Relaxed structures from a DFT study of Si in place of Hf paired with a vacancy of O at the 180° domain wall on (100) in polar orthorhombic (Pca21) HfO2

They can include metastable forms and reference structures, such as a clean host or a free molecule. Learned potentials proposed many of the starting structures, and made any amorphous part.

The defect with the wall at one place (Hf63O127Si), relaxed in r2SCAN+rVV10:
191
Lattice="5.0433 5.0175 0 -5.0433 5.0175 0 -0.0796 -0.0986 41.7542" pbc="T T T"
Hf 0.076 4.893 0.161
Hf 0.076 9.91 0.161
O -2.811 5.747 0.603
O 2.232 5.747 0.603
O -1.258 3.378 1.249
O -1.258 8.396 1.25
O 1.262 3.564 1.355
O 1.262 8.582 1.355
O -0.489 0.762 1.938
O -0.489 5.779 1.938
Hf -2.422 4.863 2.43
Hf 2.621 4.863 2.43
Hf 0.053 2.539 2.772
Hf 0.053 7.556 2.772
O -3.096 6.602 3.239
O 1.948 6.602 3.239
O -1.182 3.922 3.846
O 3.861 3.922 3.846
O -3.711 3.904 3.974
O 1.332 3.904 3.974
O -0.605 1.566 4.526
O -0.605 6.584 4.526
Hf -2.449 2.546 5.036
Hf -2.449 7.564 5.036
Hf 0.077 4.871 5.385
Hf 0.077 9.889 5.385
O -3.124 5.851 5.881
O 1.92 5.851 5.881
O -1.187 3.505 6.442
O -1.187 8.522 6.442
O 1.336 3.508 6.592
O 1.336 8.525 6.592
O -0.598 0.838 7.146
O -0.598 5.856 7.146
Hf -2.445 4.883 7.654
Hf 2.599 4.883 7.654
Hf 0.079 2.552 8.001
Hf 0.079 7.57 8.001
O -3.114 6.602 8.502
O 1.929 6.602 8.502
O -1.182 3.928 9.055
O 3.862 3.928 9.055
O -3.706 3.933 9.198
O 1.338 3.932 9.198
O -0.584 1.593 9.782
O -0.584 6.611 9.782
Hf -2.44 2.567 10.271
Hf -2.44 7.585 10.271
Hf -4.953 4.889 10.614
Hf 0.091 4.889 10.614
O -3.084 5.843 11.096
O 1.96 5.843 11.096
O -1.188 3.548 11.675
O -1.188 8.566 11.675
O 1.333 3.501 11.786
O 1.333 8.519 11.786
O -0.486 5.83 12.45
O -0.487 0.812 12.45
Hf -2.444 4.914 12.878
Hf 2.599 4.914 12.878
Hf 0.113 2.591 13.21
Hf 0.113 7.609 13.21
O -2.806 6.758 13.601
O 2.237 6.758 13.601
O -1.281 3.822 14.346
O 3.762 3.821 14.348
O -3.804 4.158 14.341
O 1.239 4.157 14.342
O 0.254 1.745 15.088
O 0.253 6.762 15.088
Hf -2.677 2.602 15.484
Hf 2.366 2.601 15.484
Hf -0.117 4.921 15.816
Hf 4.925 4.922 15.818
O -2.068 5.846 16.237
O 2.972 5.844 16.238
O 1.148 3.522 16.902
O 1.146 8.539 16.898
O -1.376 3.566 17.016
O -1.377 8.587 17.024
O 0.524 0.854 17.588
O 0.525 5.868 17.59
Hf -2.652 4.92 18.08
Hf 2.391 4.919 18.083
Hf -0.119 2.594 18.424
Hf -0.125 7.606 18.427
O -1.983 6.642 18.913
O 3.077 6.635 18.91
O -3.906 3.968 19.472
O 1.142 3.968 19.489
O -1.379 3.966 19.638
O 3.661 3.95 19.66
O 0.566 1.624 20.188
O 0.565 6.633 20.181
Hf -2.645 2.602 20.693
Hf 2.394 2.602 20.711
Hf -0.112 4.928 21.042
Hf 4.919 4.935 21.041
O -1.927 5.931 21.553
O 3.079 5.909 21.552
O 1.139 8.597 22.048
O 1.144 3.572 22.104
O -1.38 3.559 22.247
O -1.379 8.615 22.322
O 0.586 0.903 22.794
O 0.57 5.913 22.819
Hf -2.626 4.948 23.312
Hf 2.396 4.953 23.34
Hf -0.14 2.58 23.65
Hf -0.101 7.641 23.67
O 3.046 6.662 24.139
O -1.991 6.718 24.19
O -3.799 3.853 24.584
O 1.208 3.87 24.752
O -1.341 4.01 24.834
O 3.831 4.14 25.076
O 0.307 1.521 25.444
O 0.506 6.597 25.425
Hf -2.737 2.666 25.88
Hf 2.484 2.585 25.984
Hf -0.102 4.866 26.261
Si 4.53 5.328 26.275
O 2.955 5.86 26.719
O -2.029 5.812 26.77
O 1.107 3.392 27.345
O -1.369 3.486 27.422
O 1.209 8.298 27.494
O -1.464 8.448 27.543
O 0.493 5.734 28.061
Hf -2.672 4.748 28.462
Hf 2.373 4.812 28.547
Hf -0.15 7.521 28.836
Hf -0.175 2.545 28.87
O -2.069 6.493 29.369
O 3.082 6.522 29.367
O -3.949 3.917 29.946
O 1.103 3.869 29.938
O -1.402 3.846 30.029
O 3.618 3.837 30.1
O 0.515 1.482 30.517
O 0.537 6.543 30.625
Hf 2.364 2.461 31.108
Hf 2.356 7.509 31.128
Hf -0.146 4.835 31.479
Hf -0.158 9.826 31.474
O -1.983 5.789 31.984
O 3.045 5.808 31.981
O 1.102 3.443 32.52
O 1.108 8.463 32.541
O -1.415 3.45 32.671
O -1.414 8.47 32.691
O 0.542 0.8 33.201
O 0.527 5.797 33.234
Hf -2.671 4.823 33.743
Hf 2.37 4.821 33.741
Hf -0.153 2.496 34.082
Hf -0.156 7.512 34.092
O -1.994 6.535 34.599
O 3.053 6.534 34.595
O -3.937 3.873 35.143
O 1.108 3.867 35.14
O -1.411 3.872 35.291
O 3.631 3.871 35.3
O 0.528 1.521 35.845
O 0.531 6.541 35.854
Hf -2.674 2.505 36.357
Hf 2.367 2.504 36.358
Hf -0.151 4.832 36.706
Hf -0.151 9.85 36.707
O -1.993 5.81 37.212
O 3.05 5.812 37.213
O 1.111 3.472 37.761
O 1.112 8.489 37.762
O -1.417 3.455 37.89
O -1.418 8.473 37.893
O 0.498 0.778 38.495
O 0.496 5.793 38.497
Hf -2.652 4.837 38.971
Hf 2.39 4.837 38.972
Hf -0.179 2.513 39.313
Hf -0.178 7.531 39.312
O -2.112 6.615 39.799
O 2.931 6.616 39.799
O -3.862 3.811 40.382
O 1.182 3.811 40.382
O -1.341 3.999 40.487
O 3.702 3.999 40.487
O 0.209 1.627 41.133
O 0.209 6.645 41.134
Hf 2.368 2.482 41.582
Hf 2.367 7.5 41.582

The defect with the wall at one place (Hf63O127Si), relaxed in r2SCAN+rVV10:
191
Lattice="5.0433 5.0175 0 -5.0433 5.0175 0 -0.0796 -0.0986 41.7542" pbc="T T T"
Hf -4.956 4.94 0.167
Hf 0.087 4.94 0.167
O -2.803 5.793 0.608
O 2.24 5.793 0.608
O -1.25 3.424 1.255
O -1.25 8.442 1.254
O 1.27 3.61 1.362
O 1.271 8.628 1.363
O -0.483 0.808 1.942
O -0.483 5.825 1.942
Hf -2.416 4.91 2.436
Hf 2.627 4.909 2.436
Hf 0.058 2.585 2.777
Hf 0.058 7.602 2.777
O -3.095 6.645 3.244
O 1.95 6.646 3.245
O 3.864 3.967 3.849
O -1.18 3.966 3.851
O -3.709 3.948 3.986
O 1.334 3.95 3.983
O -0.609 1.611 4.528
O -0.608 6.627 4.527
Hf -2.449 2.591 5.044
Hf 2.595 2.591 5.043
Hf 0.073 4.917 5.39
Hf 0.074 9.935 5.392
O -3.131 5.901 5.89
O 1.906 5.904 5.89
O -1.192 3.552 6.447
O -1.19 8.569 6.441
O 1.331 3.556 6.606
O 1.332 8.579 6.614
O -0.616 0.891 7.141
O -0.617 5.905 7.144
Hf -2.451 4.931 7.666
Hf 2.592 4.932 7.663
Hf 0.063 2.599 8.005
Hf 0.07 7.61 8.008
O -3.153 6.63 8.519
O 1.909 6.638 8.521
O 3.854 3.97 9.041
O -1.194 3.971 9.06
O -3.714 3.958 9.247
O 1.326 3.975 9.224
O -0.631 1.625 9.765
O -0.63 6.633 9.758
Hf -2.45 2.609 10.297
Hf 2.589 2.609 10.278
Hf -4.971 4.945 10.623
Hf 0.059 4.936 10.624
O -3.139 5.92 11.145
O 1.867 5.943 11.145
O -1.19 8.608 11.627
O -1.195 3.583 11.684
O 1.328 3.567 11.832
O 1.327 8.624 11.908
O -0.642 0.915 12.377
O -0.626 5.924 12.401
Hf -2.449 4.961 12.926
Hf 2.574 4.957 12.896
Hf 0.088 2.588 13.235
Hf 0.049 7.648 13.254
O -3.099 6.67 13.726
O 1.937 6.725 13.777
O 3.747 3.859 14.165
O -1.259 3.877 14.336
O 1.289 4.019 14.418
O -3.883 4.148 14.661
O -0.359 1.528 15.029
O -0.558 6.605 15.009
Hf 2.686 2.675 15.464
Hf -2.535 2.592 15.569
Hf 0.05 4.874 15.845
Si -4.579 5.337 15.86
O -3.004 5.867 16.302
O 1.977 5.819 16.355
O -1.159 3.401 16.93
O 1.316 3.493 17.005
O -1.26 8.307 17.077
O 1.413 8.455 17.126
O -0.543 5.743 17.648
Hf 2.62 4.756 18.047
Hf -2.426 4.82 18.131
Hf 0.099 7.53 18.42
Hf 0.123 2.553 18.456
O -3.131 6.532 18.949
O 2.023 6.504 18.951
O -1.156 3.878 19.523
O 3.897 3.926 19.531
O 1.35 3.858 19.609
O -3.671 3.848 19.68
O -0.56 1.494 20.11
O -0.581 6.554 20.216
Hf -2.417 2.471 20.692
Hf -2.408 7.517 20.71
Hf 0.097 4.842 21.064
Hf 0.109 9.833 21.059
O -3.085 5.808 21.558
O 1.942 5.79 21.562
O -1.154 3.451 22.105
O -1.159 8.471 22.126
O 1.362 3.453 22.241
O 1.362 8.473 22.262
O -0.572 0.795 22.809
O -0.559 5.793 22.841
Hf -2.42 4.826 23.323
Hf 2.622 4.828 23.325
Hf 0.108 2.508 23.664
Hf 0.11 7.524 23.673
O -3.067 6.571 24.15
O 1.979 6.572 24.153
O -1.168 3.857 24.729
O 3.877 3.862 24.731
O -3.692 3.9 24.844
O 1.35 3.901 24.836
O -0.476 1.575 25.497
O -0.478 6.596 25.507
Hf -2.429 2.501 25.932
Hf -2.43 7.518 25.931
Hf -4.914 4.821 26.265
Hf 0.13 4.821 26.264
O -2.804 5.679 26.656
O 2.24 5.677 26.655
O 1.252 3.266 27.399
O -1.27 3.602 27.396
O 1.253 8.283 27.402
O -1.271 8.619 27.398
O 0.253 0.667 28.141
O 0.254 5.683 28.141
Hf -2.665 4.831 28.54
Hf 2.378 4.832 28.54
Hf -0.11 2.51 28.871
Hf -0.11 7.527 28.87
O -2.068 6.611 29.293
O 2.975 6.612 29.293
O -3.891 3.923 29.957
O 1.153 3.923 29.957
O -1.369 3.875 30.067
O 3.674 3.875 30.068
O 0.526 1.58 30.646
O 0.526 6.597 30.646
Hf -2.65 2.535 31.135
Hf 2.393 2.535 31.135
Hf -0.122 4.857 31.479
Hf -0.122 9.875 31.479
O -1.978 5.83 31.961
O 3.065 5.83 31.961
O 1.141 3.49 32.545
O 1.141 8.508 32.545
O -1.383 3.496 32.688
O -1.383 8.514 32.688
O 0.549 0.823 33.241
O 0.549 5.84 33.241
Hf -2.646 4.87 33.749
Hf 2.397 4.87 33.749
Hf -0.125 2.539 34.095
Hf -0.125 7.557 34.096
O -1.972 6.586 34.596
O 3.071 6.586 34.596
O -3.908 3.917 35.151
O 1.136 3.917 35.151
O -1.385 3.918 35.3
O 3.658 3.918 35.301
O 0.55 1.571 35.862
O 0.55 6.589 35.862
Hf -2.652 2.553 36.364
Hf 2.392 2.553 36.364
Hf -0.128 4.878 36.713
Hf 4.915 4.878 36.713
O -1.974 5.856 37.217
O 3.069 5.856 37.217
O 1.132 3.518 37.769
O 1.132 8.535 37.769
O -1.397 3.503 37.897
O -1.397 8.52 37.897
O 0.514 0.822 38.504
O 0.514 5.84 38.504
Hf -2.635 4.883 38.978
Hf 2.408 4.883 38.978
Hf -0.162 2.559 39.319
Hf -0.162 7.577 39.319
O -2.098 6.663 39.805
O 2.945 6.663 39.805
O -3.847 3.858 40.388
O 1.196 3.858 40.388
O -1.327 4.046 40.492
O 3.717 4.046 40.492
O 0.221 1.675 41.141
O 0.221 6.693 41.141
Hf -2.665 2.528 41.588
Hf 2.379 2.528 41.588

The defect with the wall at one place (Hf63O127Si), relaxed in r2SCAN+rVV10:
191
Lattice="5.0433 5.0175 0 -5.0433 5.0175 0 -0.0796 -0.0986 41.7542" pbc="T T T"
Hf 0.083 4.913 0.166
Hf 0.083 9.93 0.166
O -2.803 5.767 0.608
O 2.24 5.767 0.608
O -1.251 3.398 1.255
O -1.251 8.415 1.255
O 1.27 3.584 1.36
O 1.27 8.601 1.36
O -0.481 0.781 1.943
O -0.481 5.799 1.943
Hf -2.415 4.883 2.435
Hf 2.629 4.883 2.435
Hf 0.061 2.558 2.777
Hf 0.061 7.576 2.777
O -3.088 6.621 3.244
O 1.955 6.621 3.244
O -1.175 3.941 3.851
O 3.868 3.941 3.852
O -3.704 3.924 3.98
O 1.339 3.924 3.98
O -0.597 1.586 4.532
O -0.597 6.603 4.532
Hf -2.441 2.566 5.042
Hf -2.441 7.583 5.042
Hf 0.084 4.891 5.391
Hf 0.084 9.908 5.391
O -3.116 5.87 5.887
O 1.927 5.87 5.887
O -1.18 3.524 6.448
O -1.18 8.541 6.449
O 1.343 3.527 6.598
O 1.343 8.544 6.598
O -0.591 0.857 7.153
O -0.591 5.875 7.153
Hf -2.437 4.902 7.66
Hf 2.606 4.902 7.66
Hf 0.087 2.571 8.007
Hf 0.086 7.589 8.007
O -3.106 6.621 8.508
O 1.936 6.621 8.508
O -1.174 3.947 9.061
O 3.869 3.948 9.063
O -3.698 3.952 9.204
O 1.345 3.951 9.204
O -0.576 1.612 9.789
O -0.577 6.63 9.789
Hf -2.433 2.586 10.277
Hf -2.433 7.604 10.277
Hf -4.946 4.907 10.622
Hf 0.098 4.909 10.621
O -3.078 5.863 11.103
O 1.969 5.859 11.102
O -1.181 3.568 11.681
O -1.181 8.584 11.686
O 1.34 3.519 11.792
O 1.34 8.535 11.787
O -0.478 0.829 12.46
O -0.479 5.851 12.456
Hf -2.438 4.936 12.884
Hf 2.607 4.931 12.885
Hf 0.118 2.612 13.216
Hf 0.124 7.628 13.218
O -2.804 6.779 13.614
O 2.251 6.779 13.599
O -3.801 4.181 14.334
O 1.246 4.177 14.346
O -1.273 3.847 14.351
O 3.766 3.831 14.37
O 0.259 1.769 15.1
O 0.278 6.778 15.095
Hf -2.67 2.619 15.486
Hf 2.363 2.624 15.498
Hf -0.106 4.942 15.823
Hf 4.927 4.942 15.822
O -2.04 5.88 16.244
O 2.972 5.856 16.247
O 1.149 3.551 16.913
O 1.148 8.576 16.863
O -1.374 3.578 17.01
O -1.371 8.627 17.081
O 0.548 0.875 17.591
O 0.528 5.886 17.618
Hf -2.634 4.945 18.081
Hf 2.385 4.946 18.108
Hf -0.143 2.585 18.417
Hf -0.099 7.651 18.443
O -2.006 6.729 18.937
O 3.023 6.673 18.876
O -3.802 3.868 19.375
O 1.206 3.876 19.532
O -1.342 4.008 19.599
O 3.825 4.141 19.836
O 0.287 1.532 20.215
O 0.497 6.607 20.2
Hf -2.736 2.666 20.647
Hf 2.483 2.585 20.748
Hf -0.101 4.867 21.026
Si 4.527 5.326 21.041
O -2.034 5.811 21.531
O 2.948 5.855 21.477
O 1.111 3.39 22.115
O -1.366 3.488 22.187
O 1.215 8.294 22.265
O -1.461 8.447 22.305
O 0.491 5.732 22.83
Hf -2.671 4.749 23.227
Hf 2.375 4.811 23.312
Hf -0.173 2.546 23.637
Hf -0.148 7.52 23.602
O -2.069 6.494 24.133
O 3.084 6.521 24.131
O -3.947 3.919 24.712
O 1.106 3.87 24.704
O -1.4 3.847 24.795
O 3.62 3.836 24.866
O 0.516 1.483 25.283
O 0.539 6.545 25.39
Hf 2.366 2.462 25.874
Hf 2.358 7.509 25.893
Hf -0.143 4.836 26.245
Hf -0.156 9.826 26.24
O 3.048 5.81 26.747
O -1.979 5.791 26.751
O 1.105 3.444 27.285
O 1.11 8.464 27.307
O -1.413 3.453 27.439
O -1.412 8.473 27.46
O 0.547 0.802 27.964
O 0.532 5.799 27.997
Hf -2.669 4.824 28.51
Hf 2.372 4.823 28.509
Hf -0.148 2.497 28.848
Hf -0.151 7.513 28.857
O -1.986 6.533 29.367
O 3.061 6.532 29.364
O -3.934 3.874 29.908
O 1.111 3.868 29.905
O -1.409 3.868 30.065
O 3.634 3.866 30.074
O 0.539 1.518 30.602
O 0.542 6.539 30.611
Hf 2.372 2.502 31.129
Hf 2.374 7.521 31.127
Hf -0.148 4.835 31.471
Hf -0.148 9.853 31.472
O -1.98 5.816 31.983
O 3.062 5.818 31.983
O 1.114 3.471 32.524
O 1.116 8.488 32.525
O -1.407 3.469 32.685
O -1.408 8.487 32.688
O 0.54 0.806 33.227
O 0.537 5.821 33.229
Hf -2.665 4.845 33.746
Hf 2.378 4.845 33.746
Hf -0.146 2.512 34.09
Hf -0.146 7.529 34.09
O -1.984 6.555 34.6
O 3.059 6.556 34.6
O -3.928 3.887 35.142
O 1.116 3.886 35.142
O -1.403 3.891 35.299
O 3.64 3.891 35.3
O 0.537 1.542 35.855
O 0.538 6.559 35.855
Hf -2.667 2.525 36.362
Hf 2.376 2.525 36.362
Hf -0.143 4.851 36.71
Hf -0.143 9.869 36.71
O -1.985 5.83 37.216
O 3.058 5.831 37.216
O 1.119 3.493 37.765
O 1.119 8.51 37.765
O -1.409 3.475 37.896
O -1.409 8.493 37.897
O 0.505 0.796 38.501
O 0.505 5.814 38.501
Hf -2.645 4.857 38.976
Hf 2.398 4.857 38.976
Hf -0.171 2.533 39.317
Hf -0.171 7.551 39.317
O -2.104 6.635 39.803
O 2.939 6.635 39.803
O -3.854 3.831 40.386
O 1.189 3.83 40.386
O -1.333 4.019 40.492
O 3.71 4.019 40.492
O 0.217 1.647 41.138
O 0.217 6.665 41.138
Hf -2.668 2.502 41.587
Hf 2.375 2.502 41.587

The defect with the wall at one place (Hf63O127Si), relaxed in r2SCAN+rVV10:
191
Lattice="5.0433 5.0175 0 -5.0433 5.0175 0 -0.0796 -0.0986 41.7542" pbc="T T T"
Hf 0.083 4.913 0.167
Hf 0.083 9.931 0.167
O -2.804 5.768 0.609
O 2.24 5.768 0.609
O -1.251 3.399 1.255
O -1.251 8.416 1.255
O 1.27 3.585 1.361
O 1.27 8.602 1.361
O -0.481 0.782 1.944
O -0.481 5.8 1.944
Hf -2.415 4.883 2.436
Hf 2.629 4.883 2.436
Hf 0.061 2.559 2.778
Hf 0.061 7.577 2.778
O -3.089 6.621 3.246
O 1.954 6.621 3.246
O -1.175 3.942 3.852
O 3.868 3.942 3.852
O -3.704 3.924 3.982
O 1.34 3.924 3.982
O -0.599 1.586 4.531
O -0.599 6.604 4.531
Hf -2.441 2.567 5.044
Hf -2.441 7.584 5.044
Hf 0.084 4.892 5.392
Hf 0.084 9.909 5.392
O -3.119 5.874 5.89
O 1.924 5.873 5.89
O -1.18 3.525 6.449
O -1.18 8.543 6.449
O 1.343 3.53 6.603
O 1.343 8.548 6.603
O -0.596 0.861 7.149
O -0.596 5.879 7.149
Hf -2.437 4.904 7.663
Hf 2.606 4.905 7.663
Hf 0.084 2.572 8.008
Hf 0.083 7.59 8.008
O -3.115 6.618 8.515
O 1.927 6.617 8.514
O -1.175 3.949 9.062
O 3.868 3.95 9.064
O 1.345 3.95 9.217
O -3.699 3.951 9.216
O -0.592 1.603 9.772
O -0.593 6.621 9.773
Hf -2.435 2.585 10.28
Hf -2.435 7.603 10.28
Hf -4.952 4.912 10.627
Hf 0.093 4.912 10.626
O -3.108 5.889 11.13
O 1.938 5.886 11.128
O -1.172 3.55 11.68
O -1.173 8.566 11.684
O 1.349 3.542 11.825
O 1.35 8.558 11.82
O -0.571 0.869 12.409
O -0.569 5.889 12.408
Hf -2.429 4.922 12.894
Hf 2.612 4.919 12.897
Hf 0.1 2.595 13.244
Hf 0.099 7.614 13.241
O -3.066 6.672 13.727
O 1.971 6.664 13.719
O -1.176 3.946 14.3
O 3.866 3.95 14.314
O -3.698 4.001 14.394
O 1.339 3.996 14.41
O -0.478 1.665 15.079
O -0.468 6.698 15.083
Hf -2.439 2.584 15.497
Hf 2.611 2.599 15.507
Hf -4.906 4.904 15.833
Hf 0.119 4.912 15.841
O -2.766 5.768 16.217
O 2.227 5.756 16.231
O 1.244 8.374 16.922
O 1.245 3.355 16.965
O -1.273 3.675 16.965
O -1.276 8.727 17.019
O 0.302 0.753 17.699
O 0.25 5.769 17.734
Hf -2.644 4.932 18.11
Hf 2.36 4.917 18.12
Hf -0.131 2.566 18.422
Hf -0.087 7.646 18.455
O 2.946 6.689 18.818
O -2.082 6.766 18.893
O -3.809 3.897 19.417
O 1.2 3.895 19.558
O -1.343 3.974 19.602
O 3.815 4.126 19.828
O 0.251 1.554 20.239
O 0.471 6.63 20.224
Hf -2.735 2.661 20.65
Hf 2.478 2.591 20.75
Hf -0.108 4.866 21.023
Si 4.523 5.313 21.038
O -2.046 5.806 21.512
O 2.938 5.841 21.464
O 1.112 3.386 22.122
O -1.366 3.49 22.188
O 1.222 8.286 22.273
O -1.458 8.448 22.303
O 0.484 5.725 22.83
Hf -2.673 4.749 23.224
Hf 2.372 4.809 23.311
Hf -0.174 2.548 23.638
Hf -0.147 7.518 23.601
O -2.073 6.495 24.127
O 3.081 6.521 24.126
O -3.948 3.921 24.713
O 1.105 3.871 24.707
O -1.401 3.847 24.796
O 3.619 3.835 24.864
O 0.514 1.484 25.283
O 0.537 6.545 25.39
Hf 2.365 2.461 25.873
Hf 2.357 7.509 25.892
Hf -0.143 4.835 26.246
Hf -0.157 9.826 26.239
O -1.98 5.791 26.749
O 3.046 5.809 26.745
O 1.105 3.443 27.285
O 1.109 8.463 27.306
O -1.413 3.453 27.438
O -1.413 8.473 27.459
O 0.546 0.801 27.964
O 0.531 5.798 27.997
Hf -2.67 4.824 28.509
Hf 2.372 4.822 28.508
Hf -0.149 2.496 28.848
Hf -0.152 7.513 28.857
O -1.987 6.533 29.366
O 3.06 6.532 29.363
O -3.935 3.874 29.908
O 1.11 3.868 29.905
O -1.409 3.867 30.065
O 3.633 3.866 30.073
O 0.539 1.518 30.602
O 0.541 6.539 30.611
Hf 2.371 2.502 31.128
Hf 2.374 7.521 31.127
Hf -0.148 4.835 31.471
Hf -0.148 9.852 31.472
O -1.981 5.816 31.982
O 3.062 5.818 31.983
O 1.114 3.47 32.523
O 1.115 8.487 32.525
O -1.408 3.469 32.685
O -1.408 8.487 32.688
O 0.539 0.806 33.227
O 0.537 5.821 33.229
Hf -2.666 4.845 33.746
Hf 2.377 4.845 33.746
Hf -0.146 2.512 34.09
Hf -0.146 7.529 34.09
O -1.985 6.555 34.6
O 3.059 6.556 34.6
O -3.928 3.886 35.142
O 1.115 3.886 35.142
O -1.404 3.891 35.3
O 3.639 3.891 35.3
O 0.537 1.542 35.855
O 0.537 6.559 35.855
Hf -2.668 2.526 36.363
Hf 2.376 2.525 36.362
Hf -0.144 4.851 36.711
Hf -0.144 9.869 36.711
O -1.985 5.831 37.217
O 3.058 5.831 37.217
O 1.119 3.493 37.765
O 1.119 8.51 37.765
O -1.41 3.476 37.897
O -1.41 8.493 37.897
O 0.505 0.797 38.501
O 0.504 5.814 38.501
Hf -2.645 4.857 38.977
Hf 2.398 4.857 38.977
Hf -0.171 2.533 39.318
Hf -0.171 7.551 39.318
O -2.105 6.636 39.804
O 2.939 6.636 39.804
O -3.854 3.831 40.387
O 1.189 3.831 40.387
O -1.333 4.019 40.493
O 3.71 4.019 40.493
O 0.216 1.648 41.139
O 0.216 6.665 41.139
Hf -2.668 2.503 41.588
Hf 2.375 2.503 41.588

The defect with the wall at one place (Hf63O127Si), relaxed in r2SCAN+rVV10:
191
Lattice="5.0433 5.0175 0 -5.0433 5.0175 0 -0.0796 -0.0986 41.7542" pbc="T T T"
Hf 0.091 4.915 0.167
Hf 0.091 9.932 0.167
O -2.796 5.77 0.606
O 2.247 5.77 0.606
O -1.245 3.404 1.254
O -1.245 8.421 1.255
O 1.276 3.588 1.36
O 1.276 8.606 1.36
O -0.475 0.787 1.942
O -0.476 5.805 1.942
Hf -2.411 4.891 2.436
Hf 2.632 4.891 2.436
Hf 0.064 2.566 2.777
Hf 0.064 7.583 2.777
O -3.086 6.629 3.243
O 1.957 6.629 3.243
O -1.173 3.951 3.85
O 3.87 3.951 3.85
O -3.703 3.933 3.98
O 1.34 3.933 3.98
O -0.6 1.596 4.528
O -0.6 6.614 4.528
Hf -2.442 2.579 5.043
Hf -2.442 7.596 5.043
Hf 0.081 4.903 5.39
Hf 0.081 9.92 5.39
O -3.125 5.887 5.887
O 1.919 5.887 5.887
O -1.185 3.539 6.447
O -1.185 8.557 6.447
O 1.339 3.545 6.602
O 1.339 8.562 6.602
O -0.604 0.876 7.143
O -0.603 5.894 7.143
Hf -2.445 4.922 7.661
Hf 2.598 4.922 7.662
Hf 0.075 2.588 8.006
Hf 0.074 7.606 8.006
O -3.127 6.633 8.513
O 1.915 6.632 8.513
O -1.185 3.968 9.059
O 3.858 3.968 9.061
O -3.709 3.967 9.216
O 1.334 3.966 9.218
O -0.611 1.621 9.761
O -0.612 6.639 9.762
Hf -2.447 2.606 10.279
Hf 2.596 2.605 10.28
Hf -4.969 4.935 10.624
Hf 0.076 4.935 10.623
O -3.135 5.918 11.131
O 1.912 5.916 11.131
O -1.189 3.573 11.677
O -1.19 8.589 11.682
O 1.335 3.572 11.834
O 1.334 8.585 11.828
O -0.608 0.905 12.381
O -0.605 5.924 12.379
Hf -2.451 4.95 12.894
Hf 2.59 4.949 12.897
Hf 0.074 2.62 13.243
Hf 0.07 7.637 13.238
O -3.12 6.669 13.749
O 1.908 6.663 13.745
O -1.189 3.998 14.296
O 3.85 3.996 14.31
O -3.714 4.007 14.425
O 1.329 3.998 14.448
O -0.602 1.649 14.995
O -0.607 6.679 15.006
Hf -2.449 2.632 15.497
Hf 2.59 2.633 15.512
Hf -4.981 4.951 15.852
Hf 0.073 4.976 15.874
O -3.147 5.943 16.362
O 1.943 5.918 16.354
O -1.19 3.592 16.915
O 1.335 3.586 17.045
O -1.204 8.607 16.972
O 1.329 8.58 16.991
O -0.583 0.901 17.619
O -0.566 5.942 17.642
Hf -2.475 4.959 18.106
Hf 2.571 4.964 18.126
Hf 0.095 2.631 18.447
Hf 0.099 7.726 18.49
O 1.933 6.681 18.936
O -3.034 6.73 18.981
O -3.702 4.047 19.531
O -1.225 3.974 19.515
O 1.285 4.049 19.656
O 3.841 4.149 19.737
O -0.601 1.7 20.165
O -0.34 6.781 20.281
Hf -2.568 2.717 20.637
Hf -2.393 7.576 20.756
Hf -0.054 4.914 21.022
Si 4.304 5.314 21.069
O -2.197 5.727 21.547
O 2.641 5.723 21.465
O 1.229 3.223 22.161
O -1.245 3.521 22.179
O 1.328 8.223 22.278
O -1.324 8.569 22.303
O 0.437 5.672 22.862
Hf -2.595 4.713 23.255
Hf 2.365 4.775 23.345
Hf -0.113 2.501 23.624
Hf -0.093 7.512 23.6
O -2.015 6.493 24.125
O 3.119 6.492 24.108
O 1.132 3.837 24.733
O -3.908 3.897 24.715
O -1.352 3.804 24.8
O 3.659 3.804 24.878
O 0.571 1.435 25.266
O 0.593 6.515 25.387
Hf 2.409 2.434 25.878
Hf 2.403 7.479 25.893
Hf -0.115 9.796 26.243
Hf -0.103 4.809 26.251
O -1.939 5.762 26.749
O 3.091 5.784 26.746
O 1.144 3.417 27.292
O 1.151 8.436 27.307
O -1.374 3.429 27.443
O -1.374 8.448 27.466
O 0.586 0.779 27.964
O 0.571 5.776 27.999
Hf -2.632 4.801 28.513
Hf 2.41 4.799 28.512
Hf -0.111 2.473 28.851
Hf -0.114 7.489 28.861
O -1.951 6.51 29.369
O 3.095 6.51 29.366
O 1.145 3.849 29.908
O -3.901 3.854 29.909
O -1.375 3.846 30.067
O 3.667 3.845 30.076
O 0.573 1.498 30.604
O 0.575 6.519 30.614
Hf 2.403 2.485 31.131
Hf 2.406 7.504 31.13
Hf -0.118 4.817 31.474
Hf -0.118 9.835 31.475
O -1.951 5.799 31.985
O 3.092 5.801 31.986
O 1.143 3.454 32.525
O 1.144 8.472 32.526
O -1.38 3.454 32.687
O -1.381 8.472 32.69
O 0.565 0.792 33.229
O 0.563 5.807 33.231
Hf -2.639 4.832 33.748
Hf 2.403 4.832 33.749
Hf -0.122 2.498 34.093
Hf -0.122 7.515 34.092
O -1.962 6.544 34.602
O 3.081 6.544 34.602
O -3.906 3.876 35.143
O 1.137 3.876 35.143
O -1.382 3.88 35.3
O 3.661 3.88 35.301
O 0.558 1.532 35.857
O 0.558 6.55 35.857
Hf -2.648 2.519 36.364
Hf 2.395 2.518 36.364
Hf -0.126 4.843 36.712
Hf -0.126 9.861 36.712
O -1.968 5.824 37.217
O 3.075 5.824 37.217
O 1.135 3.487 37.765
O 1.135 8.504 37.765
O -1.394 3.47 37.897
O -1.394 8.488 37.897
O 0.518 0.792 38.502
O 0.518 5.81 38.502
Hf -2.631 4.855 38.978
Hf 2.412 4.855 38.977
Hf -0.158 2.53 39.319
Hf -0.158 7.547 39.319
O -2.095 6.635 39.804
O 2.948 6.635 39.804
O -3.844 3.831 40.386
O 1.199 3.831 40.386
O -1.322 4.018 40.491
O 3.721 4.018 40.491
O 0.224 1.649 41.14
O 0.224 6.667 41.14
Hf -2.659 2.505 41.588
Hf 2.384 2.505 41.588
